{"compound": "β-gallium sesquioxide", "space_group": "C2/m", "system": "N_O, charge 0, spin 1/2, on the O site with 3 Ga at a mean 1.87 Å, about Cs symmetry, nucleus: N with 3 Ga at 1.88 to 1.96 Å, part of the defect and with the most spin", "method": "PBEsol on HSE06 geometries", "a_iso(¹⁴N) [MHz]": 25.4, "¹⁴N dipolar HFCC A_dip (A∥ = A_iso + 2A_dip) [MHz]": 37.3, "¹⁴N quadrupole coupling constant e²qQ/h [MHz]": 3.52, "net spin within the atom's Voronoi cell [electrons]": 0.799}
{"compound": "N on O's site in amorphous InGaZnO4 of low density (5.53 g/cm³)", "system": "mean over sites", "method": "HSE06 (relaxed in HSE06)", "remark": "a learned potential made the glass; not checked against measurements, and a related check on crystals missed; the RPA puts such levels lower in energy", "(+/−) defect level below the bottom of the conduction band [eV]": 0.90}
{"compound": "Al₃Li intermetallic", "space_group": "Pm-3m", "system": "V_Al", "method": "RPBE + transition-state theory with r2SCAN vibrations", "remark": "the same calculation in r2SCAN missed its lab check on diffusion in compounds; its lowest form is Li vacancy plus Li on Al's site", "log10 Dd (Dd in cm²/s, diffusivity of the defect itself, T = 300 °C)": -8.6}
{"compound": "bare W(110)", "system": "AlCl3 adsorbed on a full inhibitor layer of (dimethylamino)trimethylsilane (bound by SiMe3(NMe2) → SiC5H14N* + ½ H2; 2.0 per nm²), less one molecule per cell,, 1.48 nm² cell, gas at 10 Pa", "method": "transition-state theory on r2SCAN+rVV10", "remark": "not checked against measurements; with estimated vibrations", "log10(equilibrium coverage) of the molecularly adsorbed species at 250 °C, as a fraction of sites and with reactions neglected": 0.0}